Computed values

PBEsol on HSE06 geometries predicts that In on Si's site next to Zn on Si's site in diamond cubic Si (Fd-3m) (charge 0, spin 1/2, about Cs symmetry) (remark: the cell is far too small for this state) has a net unpaired spin on all indium atoms combined of 0.02 electrons, a net unpaired spin on all silicon atoms combined of 0.92 electrons and a net unpaired spin on all zinc atoms combined of 0.06 electrons. B2GP-PLYP-D3(BJ)//ωB97X-D3(BJ) predicts that the gas-phase dissociative electron attachment e⁻ + OsOCl4 → OsOCl3 + Cl⁻ (remark: not checked against measurements) has a 0 K thermochemical limit for the reaction of -0.99 eV. r2SCAN with spin–orbit coupling predicts that BaCd11 (I41/amd) (r2SCAN structure) has a G/A (ballistic) across (001) of 0.215 ×10¹⁵ S/m², a G/A (ballistic) across (100) of 0.257 ×10¹⁵ S/m², a G/A (ballistic) across (110) of 0.251 ×10¹⁵ S/m², a G/A (ballistic) across (101) of 0.236 ×10¹⁵ S/m² and a G/A (ballistic) across (111) of 0.246 ×10¹⁵ S/m². r2SCAN+rVV10//rev-vdW-DF2 predicts that Hf(HCl)(NH2)Cl3* on Hf/N-terminated HfN(100) (remark: the same calculation in rev-vdW-DF2 missed its lab check; the program warned about an electronic state; some starts fell apart, so it may be short-lived) has a formation energy relative to Hf(s), HCl(g), NH3(g) and H2(g) of -10.49 eV. HSE06 predicts that the silicon–vacancy complex (Si_Zr–V_O) in monoclinic ZrO2 (P21/c) (lowest-energy configuration for each charge state) (remark: not checked against measurements) has a (0/-1) level relative to the valence band maximum of 4.54 eV, a pressure coefficient of the (0/-1) transition level relative to the valence band maximum of 1 meV/GPa and a pressure coefficient of the depth of the (0/-1) charge transition level below the conduction band edge of -5 meV/GPa. LDA gives O-deficient orthorhombic Pca2_1 HfO2 with uncompensated vacancies on 1.56% of the O sites ((111) epilayer, biaxial strain ε∥ = +2%, cell contents Hf32O63) (remark: not checked against measurements) an εr^S (static, mean) of 23.2, an ε⊥ (static, normal to the film plane, fixed strain) of 21.8, a ⟨ε∞⟩ of 5.36, an ε11^S (static, a = long axis) of 20.4, a strain-clamped static dielectric constant εbb of 25.7 and a static dielectric tensor component ε33 at fixed strain, with 3 along the polar axis c of 23.4. r2SCAN+rVV10//rev-vdW-DF2 predicts that *CH3OH → *CH2OH + *H over Mo(321) (remark: not checked against measurements) has a reaction energy with each species adsorbed separately of -0.74 eV. LDA predicts that P42/nmc tetragonal HfO2:(V,N), V on 3.12% of cation sites, N on 1.56% of anion sites (no applied stress, one SQS realization with cell contents Hf31VO63N) (remark: not checked against measurements; the tetragonal cell is distorted, and is tetragonal only on average) has a calculated band gap Eg (counting any defect levels) of 2.6 eV. r2SCAN predicts that oxygen vacancy in amorphous In–Ga–O (In:Ga = 3:1) (mean over O sites coordinated by 1 In and 2 Ga) (remark: a learned potential made the glass; not checked against measurements) has a ΔE relative to the O-site average, q = +2 of 0.03 eV. r2SCAN predicts that an O atom (bonded to 2 In and 1 Ga; 2.72 Å from the defect) at an O vacancy holding two H (charge 0; as two H on metals; the missing O was bonded to 4 In; nearest metals In at 2.1 Å, In at 2.3 Å, In at 2.3 Å, In at 2.5 Å and Zn at 3.5 Å) in a-InGaZnO4 at a low density of 5.53 g/cm³ (remark: such values missed their lab check; a learned potential made the glass; the structure isn't a minimum in HSE06) has a ¹⁷O quadrupole coupling C_Q (eQV_zz/h) of 5.27 MHz and a quadrupole asymmetry parameter η of 0.19. DD-PBE0 on HSE06 geometries gives the nitrogen–vacancy complex (N_O–V_O) in HfO2 (Pca21) (0 charge state, spin-1/2, at O sites with 3 and 4 Hf neighbors at average distances of 2.10 and 2.18 Å respectively, near-C1 symmetry) (remark: the electron may be partly the host's own) a net unpaired spin on all hafnium atoms combined of 0.62 electrons, a net unpaired spin on all nitrogen atoms combined of 0.06 electrons and a net unpaired spin on all oxygen atoms combined of 0.31 electrons. PBE0-D3(BJ)//ωB97X-D3(BJ) predicts that gaseous MoF2Cl4 (name: tetrachlorodifluoromolybdenum) (remark: not checked against measurements) has a vertical ionization energy of 11.03 eV, an adiabatic ionization energy of 10.21 eV, a vertical electron affinity (VEA) of 4.57 eV, an adiabatic electron affinity (AEA) of 4.82 eV and a vertical detachment energy of the anion of 4.96 eV. B3LYP-D4/C-PCM gives the second transition state in the aqueous cleavage of the Si-O bond of SiF3-OSi(OH)3 (a cluster model of SiO2) by water (helped by NH4⁺) (3 further explicit waters, etchant at 1 mol/L, associative path; at this point: H transfer) a Si–O distance to the leaving group of 1.655 Å and an absolute value of the imaginary frequency of 392 cm^-1. ωB97M-V/SMD//B3LYP-D4 predicts that the aqueous oxidation of the Si-H bond of Si(BH3⁻)(SiH3)(OH)-H (a cluster model of silicon with boron) by peracetic acid (concerted oxidation with 3 additional explicit waters, etchant concentration 1 mol L⁻¹) (remark: this method missed its lab check; B3LYP-D4 and ωB97M-V disagree, so the saddle may be misplaced) has a free energy of activation ΔG_act (25 °C, max. rise from reactants or any prior minimum) of 104.4 kJ/mol, a log10 of the per-bond transition state theory rate in s⁻¹ at 25 °C in 1 M etchant of -5.5 and a log_10 of the per-bond second-order Eyring rate constant (M⁻¹ s⁻¹) at 25 °C in the dilute limit of -5.5. HSE06-D3//r2SCAN+rVV10 gives MoO2Cl2 on clean Si0.5Ge0.5(100), p(2×2) reconstruction with asymmetric (buckled) dimers (coverage 0.82 per nm², reacted: split into MoO2Cl (on Ge and Si) and Cl (on Si), 1 Mo-Cl bond opened) (remark: the same calculation in r2SCAN+rVV10 missed its lab check; one random arrangement of the alloy; other products may be lower) an energy of reactive adsorption from the gas phase, negative for exothermic adsorption of -3.28 eV. DD-PBE0 on HSE06 geometries gives a vacancy of O next to interstitial H in HfSiO4 (I41/amd) (charge -2, spin 1/2, about C1 symmetry, nucleus: Hf with 1 H at 2.02 Å and 7 O at 2.09 to 2.33 Å, 3.13 Å from the atom with the most spin) a spin density integrated over the atom's Voronoi cell of 0.174 electrons. ωB97X-D3(BJ) predicts that gaseous IMe⁺ (doublet, cation of: 1,3-dimethylimidazol-2-ylidene) has a Hirshfeld spin population per CH group of 0.02 and a Hirshfeld Nα − Nβ for the C atom bearing no H of 0.84. PBEsol predicts that the Ruddlesden-Popper form of Sr3Ti2O7 (unstressed I4/mmm phase, ideal Ruddlesden-Popper setting with a ≤ b) (remark: the same calculation in PBEsol on the r2SCAN+rVV10 structure missed its lab check) has an optical dielectric constant along the a axis of 5.53, a relative permittivity at optical frequencies for E ∥ b of 5.53 and an ε∞ (E ∥ c) of 5.26. r2SCAN predicts that an ordered alloy with Y substituting for 1 of 2 Al atoms in AlN (P63mc) (WZ structure, P3m1 AlYN2 cell, charge state q = 0, Y substituted on whole (0001) planes) has a mean a-axis lattice parameter in terms of the host cell of 3.465 Å, an average c-axis length normalized to the host unit cell of 5.481 Å and a misfit volume per Y solute atom with respect to the pure host of 15.5 Å³. r2SCAN-D4//PBE0-D3(BJ) gives the gas-phase reaction InMe2(OiPr) → InHMe2 + Me2CO (remark: not checked against measurements; the saddle lies below the separated products) an enthalpy of activation at 298 K (one step) of 84.4 kJ/mol. transition-state theory on rev-vdW-DF2//r2SCAN+rVV10 gives the reaction Ru(chd)(CO)3 → Ru(chd)(CO)2* + CO* (Ru(chd)(CO)3 = tricarbonyl(1,3-cyclohexadiene)ruthenium) at a full inhibitor layer of butanethiol (bound by BuSH → C4H9S* + ½ H2; 5.7 per nm²) on bare Ru(0001) (1.57 nm² cell, gas at 10 Pa) (remark: not checked against measurements; a spectator ligand has slipped on or left its metal; from a constrained structure, not a true saddle; the inhibitors move aside, over an unknown barrier; the top may be a constrained point on the way into the layer; with estimated vibrations) a common logarithm of the rate coefficient for the reverse process (per second) at 250 °C of -8.0. r2SCAN+rVV10 gives P42/nmc tetragonal ZrO2, Ga on 12.5% of cation sites, compensating O vacancies on 3.12% of O sites (no applied stress, one SQS realization with cell contents Zr28Ga4O62) (remark: the tetragonal cell is distorted, and is tetragonal only on average) an average Bader charge per Ga atom of 1.97 e, an average Bader charge per Zr atom of 2.69 e and an average Bader charge per O atom of -1.34 e. rev-vdW-DF2 on r2SCAN+rVV10 geometries gives the reaction Si-O + HF → Si-F + H-O of one molecule with one Si-O bond in amorphous Si4O5N2 (at one 1.61 Å bond picked as typical, with the attacked Si bonded to 2 O and 2 N, and the leaving O to 2 Si at an angle of 167° to the bond) (remark: not checked against measurements; a learned potential made the glass) a pre-reactive complex energy relative to the separated reactants (free molecule and empty glass) of -0.31 eV. RPBE on PBEsol geometries predicts that Ga on Rh's site at the 1/2⟨110⟩ edge dislocation in Rh (Fm-3m) (Burgers vector 1/2⟨110⟩, line along ⟨112⟩, glide plane (111), one defect per 9.3 Å of line) (remark: the same calculation in r2SCAN missed its lab check in other metals) has a dislocation binding energy Eb (Eb > 0 means attraction) of 0.28 eV. RPBE on rescaled PBEsol geometries predicts that the tungsten impurity atom on the (111) facet of Cu (Fm-3m) (unreconstructed vicinal (557) surface, A-type steps, terrace width 12.4 Å, one W per 7.6 Å of step length, relative to W substituting for a surface Cu atom at the terrace center) (remark: not checked against measurements) has a site energy E_site of an impurity substituting for a host Cu atom in the step-edge row of 0.67 eV, a site energy for substitution of a top-layer Cu atom at the foot of the step of -0.25 eV, a relative energy of the step-bound adatom configuration (additional Cu atom taken at the bulk energy per atom) of 1.35 eV and a relative energy of the adatom-on-terrace configuration (additional Cu atom taken at the bulk energy per atom) of 2.35 eV. r2SCAN+rVV10 gives the reaction N-H* + Hf(NMe2)4 → N-Hf(NMe2)3* + HNMe2 (Hf(NMe2)4 = tetrakis(dimethylamido)hafnium) on β-Si3N4(0001) with mixed OH/NH termination (6.0 and 6.0 groups per nm², respectively) (simulation cell cross-section 1.50 nm²) (remark: this method missed its lab check on barriers; from a constrained structure, not a true saddle; the slab has a lower form) a reaction barrier from the adsorbed state of 0.69 eV and a ΔETS (vs. separated reactants) of -0.35 eV. scalar-relativistic MP2 predicts that a single gas-phase pair of neutral Cl and Se atoms (classical trajectories on the repulsive branch of the lowest potential curve found, at the stated c.m. energy) (remark: not checked against measurements) has a transport cross-section σtr at E = 100 eV of 3.78 Å², a transport cross-section σtr at E = 300 eV of 2.22 Å² and a transport cross-section σtr at E = 1000 eV of 1.08 Å². r2SCAN with semicore states predicts that a Ga atom (bonded to 5 O at 1.81 to 2.09 Å) in amorphous In-Ga mixed oxide with a molar In-to-Ga ratio of 1:5 (pristine, quenched model 2) (remark: such values missed their lab check; a learned potential made the glass) has a quadrupole interaction constant C_Q of the ⁷¹Ga nucleus of -27.4 MHz. ωB97M-V//ωB97X-D3(BJ) predicts that the gas-phase ion-pair formation e⁻ + ZnMeI → ZnI⁻ + CH3⁺ + e⁻ (remark: not checked against measurements) has a 0 K thermochemical limit for the reaction of 10.49 eV. PBEsol on rescaled r2SCAN geometries (VASP) gives substitutional C on the Si site at the (3,1) single Shockley stacking fault on the (0001) plane in SiC (P63mc) (4H polytype, Zhdanov stacking sequence running towards the silicon face, in the 0 charge state) (remark: not checked against measurements) a segregation energy at the site closest to the fault plane (relative to the bulk cubic site, negative if bound) of 0.025 eV and a minimum segregation energy over sites near the fault (with respect to the cubic site in the bulk, negative for attraction) of -0.009 eV. rev-vdW-DF2 gives an ordered monolayer of the phosphonic acid C12H27O3P (R-PO(OH)2 → RPO3H* + ½ H2, R = dodecyl) on clean Ir(111) single-crystal surface (1-molecule cell, 5.24 molecules/nm²) (remark: not checked against measurements; a thicker slab probably binds a little more strongly) a per-molecule reaction energy ΔEr (from the uncoated surface and gaseous reactant, ΔEr < 0 favorable) of -2.12 eV and a reaction energy per unit area relative to the uncoated surface and gas-phase molecules (negative = favorable) of -11.1 eV/nm². ωB97M-V//PBE0-D3(BJ) gives the gas-phase reaction AlF(OH)2 → AlF(OH) + OH (remark: not checked against measurements) a BDE at 298 K of 538.9 kJ/mol, a ΔG (298 K, 1 bar) of 492 kJ/mol, a ΔG (500 K, 1 bar) of 461 kJ/mol and a ΔG (700 K, 1 bar) of 430 kJ/mol.